{"formula": "AgYBaTe₃", "sg": "P2₁/m, No. 11", "xc": "r2SCAN+rVV10", "me* (DOS) [mₑ]": 0.73, "NC (300 K) [per cm³]": 1.6e+19, "energy separation between the two lowest conduction bands [eV]": 0.39, "effective mass of holes [mₑ]": 0.59, "DOS effective mass m*_DOS (holes) [mₑ]": 0.81, "effective density of states at the valence band edge at 300 K [per cm³]": 1.8e+19}
{"formula": "Cu₂Mg₂Sr₃P₄", "sg": "P3̄m1, No. 164", "xc": "r2SCAN meta-GGA", "me* (DOS) [mₑ]": 1.5, "NC (300 K) [per cm³]": 4.5e+19, "energy separation between the two lowest conduction bands [eV]": 0.06, "effective mass of holes [mₑ]": 0.35, "DOS effective mass m*_DOS (holes) [mₑ]": 0.98, "effective density of states at the valence band edge at 300 K [per cm³]": 2.4e+19}
{"formula": "C₂H₈AuBrN₄S₂", "sg": "C2/c, No. 15", "xc": "r2SCAN+rVV10", "me* (DOS) [mₑ]": 2.9, "NC (300 K) [per cm³]": 1.3e+20, "energy separation between the two lowest conduction bands [eV]": 0.16, "effective mass of holes [mₑ]": 0.82, "DOS effective mass m*_DOS (holes) [mₑ]": 3.1, "effective density of states at the valence band edge at 300 K [per cm³]": 1.4e+20}
{"formula": "LiLa2IrO6", "sg": "P21/c", "xc": "r2SCAN meta-GGA", "me* (DOS) [mₑ]": 4.6, "NC (300 K) [per cm³]": 2.5e+20, "separation between the lowest conduction band and the next one of the same spin [eV]": 0.00, "effective mass of holes [mₑ]": 27, "DOS effective mass m*_DOS (holes) [mₑ]": 19, "effective density of states at the valence band edge at 300 K [per cm³]": 2e+21}
{"formula": "CaSbO₂At", "sg": "Cmcm, No. 63", "xc": "r2SCAN meta-GGA", "me* (DOS) [mₑ]": 0.91, "NC (300 K) [per cm³]": 2.2e+19, "energy separation between the two lowest conduction bands [eV]": 0.30, "effective mass of holes [mₑ]": 0.60, "DOS effective mass m*_DOS (holes) [mₑ]": 4.0, "effective density of states at the valence band edge at 300 K [per cm³]": 2e+20}
{"formula": "huntite-type TbCr₃B₄O₁₂", "xc": "r2SCAN+U", "me* (DOS) [mₑ]": 2.4, "NC (300 K) [per cm³]": 9.5e+19, "separation between the lowest conduction band and the next one of the same spin [eV]": 0.03, "energy separation to the opposite-spin conduction band minimum [eV]": 0.77, "effective mass of holes [mₑ]": 3.6, "DOS effective mass m*_DOS (holes) [mₑ]": 3.1}
{"formula": "CoSi₆₄", "sg": "R3̄m, No. 166", "xc": "r2SCAN meta-GGA", "me* (DOS) [mₑ]": 1.2, "NC (300 K) [per cm³]": 3.2e+19, "separation between the lowest conduction band and the next one of the same spin [eV]": 0.00, "energy separation to the opposite-spin conduction band minimum [eV]": 0.01, "effective mass of holes [mₑ]": 0.56, "DOS effective mass m*_DOS (holes) [mₑ]": 1.7}
{"formula": "Cs₂PO₄", "sg": "P2₁/m, No. 11", "xc": "r2SCAN+rVV10", "me* (DOS) [mₑ]": 4.8, "NC (300 K) [per cm³]": 2.6e+20, "separation between the lowest conduction band and the next one of the same spin [eV]": 0.08, "effective mass of holes [mₑ]": 6.0, "DOS effective mass m*_DOS (holes) [mₑ]": 2.9, "effective density of states at the valence band edge at 300 K [per cm³]": 1.3e+20}
{"formula": "Sb₅P₆O₂₄", "sg": "P1, No. 1", "xc": "r2SCAN meta-GGA", "me* (DOS) [mₑ]": 6.5, "NC (300 K) [per cm³]": 4.1e+20, "separation between the lowest conduction band and the next one of the same spin [eV]": 1.73, "energy separation to the opposite-spin conduction band minimum [eV]": 1.76, "effective mass of holes [mₑ]": 26, "DOS effective mass m*_DOS (holes) [mₑ]": 9.6}
{"formula": "CaCs₂GeI₆", "sg": "P4/mmm, No. 123", "xc": "r2SCAN+rVV10", "me* (DOS) [mₑ]": 1.0, "NC (300 K) [per cm³]": 2.6e+19, "energy separation between the two lowest conduction bands [eV]": 0.00, "effective mass of holes [mₑ]": 0.18, "DOS effective mass m*_DOS (holes) [mₑ]": 0.37, "effective density of states at the valence band edge at 300 K [per cm³]": 5.6e+18}
{"formula": "V₂AtBr₅", "sg": "C2, No. 5", "xc": "r2SCAN+U+rVV10", "me* (DOS) [mₑ]": 10, "NC (300 K) [per cm³]": 8e+20, "separation between the lowest conduction band and the next one of the same spin [eV]": 0.00, "effective mass of holes [mₑ]": 3.7, "DOS effective mass m*_DOS (holes) [mₑ]": 5.5, "effective density of states at the valence band edge at 300 K [per cm³]": 3.3e+20}
{"formula": "Sr₅OS₄", "sg": "I4, No. 79", "xc": "r2SCAN+rVV10", "me* (DOS) [mₑ]": 1.1, "NC (300 K) [per cm³]": 2.8e+19, "energy separation between the two lowest conduction bands [eV]": 0.49, "effective mass of holes [mₑ]": 1.0, "DOS effective mass m*_DOS (holes) [mₑ]": 2.0, "effective density of states at the valence band edge at 300 K [per cm³]": 7.1e+19}
{"formula": "GeNb2O6", "sg": "C2/c", "xc": "r2SCAN meta-GGA", "me* (DOS) [mₑ]": 4.4, "NC (300 K) [per cm³]": 2.3e+20, "energy separation between the two lowest conduction bands [eV]": 0.09, "effective mass of holes [mₑ]": 1.7, "DOS effective mass m*_DOS (holes) [mₑ]": 3.8, "effective density of states at the valence band edge at 300 K [per cm³]": 1.8e+20}
{"formula": "TlK₂CsCl₄", "sg": "P2/m, No. 10", "xc": "r2SCAN+rVV10", "me* (DOS) [mₑ]": 0.74, "NC (300 K) [per cm³]": 1.6e+19, "energy separation between the two lowest conduction bands [eV]": 0.84, "effective mass of holes [mₑ]": 3.6, "DOS effective mass m*_DOS (holes) [mₑ]": 4.4, "effective density of states at the valence band edge at 300 K [per cm³]": 2.3e+20}
{"formula": "TaUSrO₆", "sg": "P3̄1c, No. 163", "xc": "r2SCAN+U", "me* (DOS) [mₑ]": 16, "NC (300 K) [per cm³]": 1.5e+21, "separation between the lowest conduction band and the next one of the same spin [eV]": 0.00, "energy separation to the opposite-spin conduction band minimum [eV]": 0.29, "DOS effective mass m*_DOS (holes) [mₑ]": 30, "effective density of states at the valence band edge at 300 K [per cm³]": 4.2e+21}
{"formula": "MnCs₂GeCl₆", "sg": "Fm3̄m, No. 225", "xc": "r2SCAN+U+rVV10", "me* (DOS) [mₑ]": 1.2, "NC (300 K) [per cm³]": 3.2e+19, "separation between the lowest conduction band and the next one of the same spin [eV]": 0.48, "effective mass of holes [mₑ]": 1.2, "DOS effective mass m*_DOS (holes) [mₑ]": 2.5, "effective density of states at the valence band edge at 300 K [per cm³]": 9.8e+19}